Q: What does HSE (25% exact exchange in Si, 33% in Ge) defect energies with mass action give for Ge with 5% Si, doped with 10^20.11 cm⁻³ Ga, grown at 650 °C?
A: The log10 of the holes per cm³ is 20.11 and the supersaturation is -0.215 eV.

Q: What does r²SCAN give for LaPrMg4 in P4/nmm?
A: The volume is 27.7 Å³/atom.

Q: What does r²SCAN give for Ir2Pt3Ga in C2/m?
A: The net magnetic moment is 0.00 μB/atom.

Task: estimate the r²SCAN result for Sr2AuO2I in R-3m.
Answer: bulk modulus 49 GPa

Q: What does learned potential, on a structure that it relaxed and DFT didn't give for the AgCuBeI4 (001) surface in I-4?
A: The adsorption energy of CO by a learned potential, on a structure that it relaxed and DFT didn't is -0.60 eV.

Task: estimate the PBEsol result for NbC on eleven AlN monolayers on GaN at a strain of +0%, with In located in channel plane 2 (remark: planes in order from the GaN).
Answer: sheet density 19.9 10¹²/cm², mean barrier height 1.98 eV, least buckling of a nitride plane 0.56 Å, depth of the electron gas 3.63 Å and subband splitting 0.831 eV

Task: estimate the r²SCAN result for BaPdGa in P213.
Answer: volume 27.3 Å³/atom

Task: estimate the VASP (HSE06 single points, Freysoldt) result for vacancy on a threefold site in 4.9 nm of HfO2 with a 3.38 nm SiO2 underlayer.
Answer: binding energy 0.000 eV, memory window 4.75 V, log10 of the retention time in s 7.84 and log10 of the erase time in s 0.127

Task: estimate the DFT code (PBE) result for the type-A NiSi2/Si interface with Pt first, 1/3 ML Sb in plane 0 and a doping concentration of 2 × 10²⁰ cm⁻³.
Answer: work of separation 2.15 J/m², Fermi level's depth in the slab's own bands 0.00 eV, log10 of the n-type contact resistivity -9.08 Ω cm² and log10 of the p-type contact resistivity -8.42 Ω cm²

Q: What does r²SCAN give for CaLa2PtGe2 in P21/m?
A: The net magnetic moment is 0.00 μB/atom.

Q: What does r2SCAN+rVV10 give for MgGa2Se4 in I-42m?
A: The formation energy is -0.91 eV/atom.

Q: What does r²SCAN give for SrNiF6 in R-3m?
A: The formation energy is -2.74 eV/atom.

Task: estimate the r²SCAN result for Ag2Pt2O3 in I41/amd.
Answer: volume 14.9 Å³/atom

Q: What does r2SCAN+rVV10 give for SrZnSb2 in P4/nmm?
A: The net magnetic moment is 0.00 μB/atom.

Q: What does VASP (PBEsol with hybrid band edges) give for CdTe:As,Cl ([As] = 10^19.2 cm⁻³, [Cl] = 10^18.8 cm⁻³) grown at 1000 °C with anion share 0.3?
A: The log10 of the holes per cm³ is 18.08, the acceptor level is 0.0729 eV, the log10 of the solubility per cm³ is 19.22 and the supersaturation is -0.00817 eV.

Q: What does r2SCAN+rVV10 give for half-Heusler ZrIrSb?
A: The density is 10.71 g/cm³, the energy above competing phases is -327 meV/atom and the cohesive energy is 6.55 eV/atom.

Q: What does r2SCAN+rVV10 give for La3AlC in Pm-3m?
A: The density is 5.38 g/cm³, the energy above competing phases is 41 meV/atom, the cohesive energy is 5.11 eV/atom and the states at Fermi level is 0.62 per eV per atom.

Q: What does r²SCAN give for a neutral Si vacancy in kyanite (Al2SiO5) in P-1?
A: The change of the net moment by a vacancy is 0.00 μB.

Q: What does r²SCAN give for CaBeH4 in I41/a?
A: The density is 1.58 g/cm³, the energy above competing phases is 39 meV/atom and the cohesive energy is 2.96 eV/atom.

Q: What does r²SCAN give for PrP5 in P21/m?
A: The density is 3.73 g/cm³ and the energy above competing phases is -29 meV/atom.

Q: What does r²SCAN give for Y2NiCu in Pm-3m?
A: The net magnetic moment is 0.00 μB/atom.

Q: What does PBE give for K2Th5Si12 in Immm?
A: The formation energy is -0.46 eV/atom.

Q: What does vdW-DF3-opt2 give for ThNI in P4/nmm?
A: The volume is 25.7 Å³/atom.

Q: What does r²SCAN give for the (111) surface of ZrGa2 in P4/nmm?
A: The work function is 4.36 eV.